Simulation summary

An O atom (bonded to C, and to 2 Mo of the surface; one of 2 alike) of intact adsorbed tricarbonyl(2,3-dimethylbutadiene)ruthenium on clean Mo(110) surface (surface concentration Γ = 0.89 nm⁻²) was studied in r²SCAN on r²SCAN+rVV10 geometries (remark: at best metastable, as a reacted form is lower), where its Bader charge on O in the ground state equals -1.17 e, its Bader charge on O in the core-hole state, including the charge of the hole equals -0.77 e and its Bader electrons gained by the adsorbate upon core-hole creation (overestimates the charge transfer) equals 0.80.
A surface O atom (bonded to H and Si, and to Al of the adsorbate; 0.1 Å above the adsorbate-free surface's top heavy atom) beside intact adsorbed AlMe2(OiPr) on low-cristobalite SiO2 (101) facet terminated by single silanols at 4.9/nm² (surface concentration Γ = 0.61 nm⁻²) was studied in r²SCAN on r²SCAN+rVV10 geometries, where its Bader charge on O in the ground state equals -1.55 e and its Bader charge on O in the core-hole state, including the charge of the hole equals -1.06 e.
An O atom (bonded to C and Si; one of 3 alike) of gaseous trimethoxy(methyl)silane (SiMe(OMe)3) (isolated molecular species) was studied in r²SCAN on r²SCAN+rVV10 geometries, where its Bader charge on O in the ground state equals -1.38 e, its Bader charge on O in the core-hole state, including the charge of the hole equals -0.76 e and its difference between the highest and lowest initial-state O 1s shifts of like atoms equals 0.06 eV.
A nearest-neighbor Ga_Zn–Mg_Zn pair in B4 zinc monoxide (q = +1) was studied in r²SCAN, where its net atomic charge from Bader analysis for one O atom 1.1 Å from the center of the defect equals -1.36 e, its net atomic charge from Bader analysis for one O atom 2.1 Å from the center of the defect equals -1.29 e, its q_Bader(O) averaged over 2 atoms 2.5 Å from the defect center equals -1.36 e, its q_Bader(Zn) averaged over 4 atoms 2.8 Å from the defect center equals 1.27 e, its q_Bader(O) averaged over 2 atoms 3.0 Å from the defect center equals -1.29 e and its net atomic charge from Bader analysis for one O atom 3.4 Å from the center of the defect equals -1.36 e.
Within r²SCAN, a nearest-neighbor Cl_O–O_i pair in sapphire (aluminum(III) oxide) (q = -1) is found to have a net atomic charge from Bader analysis for one O atom 2.3 Å from the center of the defect of -1.66 e, a net atomic charge from Bader analysis for one O atom 2.4 Å from the center of the defect of -1.65 e, a net atomic charge from Bader analysis for one Al atom 3.1 Å from the center of the defect of 2.50 e, a net atomic charge from Bader analysis for one Al atom 3.7 Å from the center of the defect of 2.49 e, a net atomic charge from Bader analysis for one O atom 3.9 Å from the center of the defect of -1.66 e and a net atomic charge from Bader analysis for one O atom 4.2 Å from the center of the defect of -1.65 e.
Within r²SCAN on r²SCAN+rVV10 geometries, an O atom (bonded to 3 Rh of the surface) of reacted RuO4 (split into O3Ru (on Rh) and O (on Rh)) on clean Rh(111) surface (surface concentration Γ = 1.01 nm⁻²) (remark: other products may be lower) is found to have a Bader charge on O in the ground state of -0.74 e, a Bader charge on O in the core-hole state, including the charge of the hole of -0.61 e and a Bader electrons gained by the adsorbate upon core-hole creation (overestimates the charge transfer) of 0.90.
Within r²SCAN on r²SCAN+rVV10 geometries, a surface O atom (bonded to 2 Ru, and to Ti of the adsorbate; 0.5 Å above the adsorbate-free surface's top heavy atom) beside intact adsorbed TiI4 on Ru(0001)-(2×2) with 0.25 ML of O in hcp sites (surface concentration Γ = 0.99 nm⁻²) (remark: partly dissociated, with a bond stretched by over 18%; at best metastable, as a reacted form is lower; a bond of the surface opens) is found to have a Bader charge on O in the ground state of -0.99 e and a Bader charge on O in the core-hole state, including the charge of the hole of -0.70 e.
Within r²SCAN on r²SCAN+rVV10 geometries, a surface O atom (bonded to 3 Zr; 1.7 Å below the surface's top heavy atom; one of 4 alike) of bare, unpassivated (001) surface of the monoclinic polymorph of ZrO2 (remark: the surface is metastable, as it has a lower form) is found to have a Bader charge on O in the ground state of -1.29 e and a Bader charge on O in the core-hole state, including the charge of the hole of -0.80 e.
Within r²SCAN on r²SCAN+rVV10 geometries, an O atom (in C5H8InO3; bonded to C and In; one of 2 alike) of the adsorbed product of the step O-In(acac)2* + H2O → O-In(OH)(acac)* + Hacac (earlier: In(acac)3 binds at O-H and loses acac as Hacac) on amorphous InGaZnO4 surface with OH at an areal density of 6.9 nm⁻² (surface concentration Γ = 0.86 nm⁻²) (remark: one small patch, and a learned potential made the glass; the surface is metastable, as it has a lower form; the product may have lower forms) is found to have a Bader charge on O in the ground state of -1.22 e, a Bader charge on O in the core-hole state, including the charge of the hole of -0.73 e, a Bader electrons gained by the adsorbate upon core-hole creation (overestimates the charge transfer) of 0.15 and a difference between the highest and lowest initial-state O 1s shifts of like atoms of 0.10 eV.
Within r²SCAN on r²SCAN+rVV10 geometries, a surface O atom (bonded to 4 In; 1.9 Å below the surface's top heavy atom; one of 9 alike) of hydroxylated cubic bixbyite In2O3(111) (3.4 bridging OH/nm²) is found to have a Bader charge on O in the ground state of -1.27 e, a Bader charge on O in the core-hole state, including the charge of the hole of -0.81 e and a difference between the highest and lowest initial-state O 1s shifts of like atoms of 0.17 eV.
Within r²SCAN on r²SCAN+rVV10 geometries, a surface O atom (bonded to H and 2 La, and to Hf of the adsorbate; donating an H bond to O; 0.1 Å above the adsorbate-free surface's top heavy atom; one of 2 alike) beside the adsorbed product of the step O-H* + HfCl4 → O-HfCl3* + HCl on hydroxylated hexagonal La2O3(0001) surface at a coverage of 10.0 OH nm⁻² (surface concentration Γ = 0.83 nm⁻²) (remark: one of several forms of this termination; the surface is metastable, as it has a lower form; the product may have lower forms) is found to have a Bader charge on O in the ground state of -1.35 e and a difference between the highest and lowest initial-state O 1s shifts of like atoms of 0.33 eV.
Al_Ga in β-gallium sesquioxide (0 charge state, on the gallium site with 6 oxygen neighbors between 1.94 and 2.07 Å) was studied in r²SCAN, where its net atomic charge from Bader analysis for one O atom 3.5 Å from the center of the defect equals -1.30 e.